rutile MgF2 in P42/mnm, interstitial W by DFT-r2SCAN (remark: this charge state isn't settled) -> nearest-neighbour distance dNN of W (neighbour: F), charge -1 2.27 angstrom